Calculations on orthorhombic Cr2PtB2 in Immm with r2SCAN-L (remark: not the ground state; doubtful) yield a DOS within ~0.2 eV of EF of 0.739 states/eV per atom. With DFT-PBEsol, we obtain for tetragonal Sc5IrIn4 in P4/mmm a DOS within ~0.2 eV of EF of 0.835 states/eV per atom. Calculations on orthorhombic Sr2Cu3O5 in Cmmm (+1% biaxial strain in the (010) plane) with DFT-r2SCAN yield a DOS within ~0.2 eV of EF of 0.314 states/eV per atom, a strain-induced change in total energy of 1.334 meV per atom and an average in-plane normal stress (+ tensile, − compressive) of 1.646 GPa. With DFT-PBEsol, we obtain for rhombohedral AgPt7 in R-3m (at 5 GPa) a DOS within ~0.2 eV of EF of 1.508 states/eV per atom. Calculations on orthorhombic LaNi2In in Amm2 with DFT-r2SCAN yield a DOS within ~0.2 eV of EF of 0.445 states/eV per atom, a mean Fermi velocity ⟨vF⟩ of 3.643 10⁵ m/s and an energy per atom referenced to the Pmma structure of 88.00 meV per atom. With GFN1-xTB (tight binding), we obtain for monoclinic NbMoWSSe5 in Cm (+3.6% biaxial strain in the (001) plane, other dimensions held) (remark: doubtful: the average over energy may be far from the value at the Fermi level itself, and can even change the other way) a DOS within ~0.2 eV of EF of 0.664 states/eV per atom. Calculations on rhombohedral Mn2NiMoO6 in R3 with DFT-r2SCAN (remark: doubtful) yield a DOS within ~0.2 eV of EF of 0.412 states/eV per atom, a spin polarization near EF of -98.41 % and a maximum site-projected spin moment of 4.247 Bohr magnetons. With N12, we obtain for hexagonal Ru9Rh in P-6m2 a DOS within ~0.2 eV of EF of 0.882 states/eV per atom. With DFT-r2SCAN, we obtain for cubic HfFeIr6 in Fm-3m (on the lattice of HfTaIr6) a DOS within ~0.2 eV of EF of 0.931 states/eV per atom, a spin polarization near EF of 28.96 % and a maximum site-projected spin moment of 3.414 Bohr magnetons. With LDA (VWN), we obtain for tetragonal MgPd5Hg2 in I4/mmm a DOS within ~0.2 eV of EF of 0.194 states/eV per atom. With mBEEF, we obtain for monoclinic AuSi4Sb2 in C2/m (+2% biaxial strain in the (001) plane) a DOS within ~0.2 eV of EF of 0.355 states/eV per atom. Calculations on monoclinic AgI4 in C2/m with r2SCAN+D3(BJ) (remark: doubtful: the average over energy may be far from the value at the Fermi level itself, and can even change the other way) yield a DOS within ~0.2 eV of EF of 0.475 states/eV per atom.